Calculated properties

Calculations on N_O in La2MgPtO6 (lanthanum magnesium platinum oxide) (space group P2_1/c) (site 4e at 0.26 0.71 0.04) with r2SCAN with HSE06 band edges yield a charge-state transition level (0/1-) referenced to the VBM of 1.75 eV and a charge-state transition level (0/1-) under the CBM of 2.15 eV.
Calculations on orthorhombic In2W3O12 with r2SCAN yield a theoretical lowest direct bandgap of 5.10 eV and a theoretical band gap including spin-orbit coupling of 5.04 eV.
With r2SCAN, we obtain for the (111) surface of LaRu2B2 (space group Fddd) (ending in La over B) a surface energy γ of 1.62 J m⁻².
Calculations on interstitial Li in MoO3 (space group Pna21) (in the growth that favours it most) with r2SCAN with HSE06 band edges yield a formation energy with the Fermi level at midgap of -0.52 eV.
With r2SCAN, we obtain for Al on Sn's site next to Ga on Sn's site in rutile SnO2 (space group P42/mnm) (remark: the host may rearrange around Al_Sn–Ga_Sn(+1); a lower state of Al_Sn–Ga_Sn(+1) may be missing; the host may rearrange around Al_Sn–Ga_Sn(0)) a metastable charge-state transition level (1+/0) referenced to the VBM of -0.19 eV.
As measured, MoN (phase not stated) has a work function of 5.33 eV (capacitor top electrode material). Calculations on a (10-11) slab of δ-MoN (space group P6_3mc) (terminated by N over N and 4 Mo) with r2SCAN yield a work function Φ of 3.77 eV.
Calculations on a (001) slab of Y6Bi2SbTe3 (space group C2/m) (terminated by half a plane of Te over Y and Bi) with r2SCAN+rVV10 yield a surface energy γ of 1.21 J m⁻².
Calculations on Ni on Li's site in LiInSe2 (space group Pna21) (in the growth that favours it most) with r2SCAN+rVV10 with HSE06 band edges (remark: further charges may be stable) yield a formation energy at the VBM for charge state +2 of -0.70 eV, a formation energy at the VBM for charge state +1 of -0.82 eV, a formation energy at the VBM for charge state 0 of 0.63 eV and a formation energy at the VBM for charge state -1 of 3.25 eV.
Calculations on O_S in HfS3 (hafnium sulfide) (space group Cmcm) (site 4c at 0 0.72 0.25, in the growth that favours it most) with r2SCAN+rVV10 with HSE06 band edges yield a formation energy at the VBM for charge state 0 of 1.33 eV, a formation energy at the VBM for charge state -1 of 3.22 eV and a formation energy at the VBM for charge state -2 of 4.79 eV.
With r2SCAN, we obtain for Zr5C4N (space group R-3m) an E_f of -1.22 eV per atom.
With r2SCAN, we obtain for a (0001) slab of NiFe5O8 (nickel iron oxide) (space group R-3m) (terminated by Fe over 4 O) a work function Φ of 4.51 eV.
Calculations on Cd_Ag in AgCdInS3 (silver cadmium indium sulfide) (space group Cm) (in the growth that favours it most) with r2SCAN+rVV10 with HSE06 band edges yield a formation energy at the VBM for charge state +1 of -0.47 eV and a formation energy at the VBM for charge state 0 of 0.76 eV.
With r2SCAN, we obtain for a (110) slab of ordered ZnSe0.875S0.125 (space group F-43m) (terminated by Zn4Se4 over Zn4Se3S, from the bulk band edges) an IP of 5.99 eV.
With r2SCAN with HSE06 band edges, we obtain for H_i in Cs3B6H12Se4Br (space group P6_3mc) (in equilibrium with the phases into which the crystal would decompose) a formation energy at the VBM for charge state +1 of -0.89 eV, a formation energy at the VBM for charge state 0 of 1.74 eV and a formation energy at the VBM for charge state -1 of 3.91 eV.
With r2SCAN, we obtain for a (001) slab of Sr2ZnRuO6 (strontium zinc ruthenium oxide) (space group C2/m) (terminated by Zn over O and, on the other side, terminated by O over Sr) an average surface energy of the two slab faces of 1.10 J m⁻² and a mean tensile surface stress τ (in-plane average) of -0.3 N/m.
With r2SCAN with HSE06 band edges, we obtain for Si_Mg in SrMg3SiN4 (space group I4_1/a) (site 16f at 0.03 0.4 0.06, in the growth that favours it most) a formation energy with the Fermi level at midgap of 0.64 eV.